DFT results

We ran rev-vdW-DF2 on FeOCl (P2/c) (+1% uniaxial strain along [100], other dimensions held) and found that its net magnetization is 0.00 μB/atom.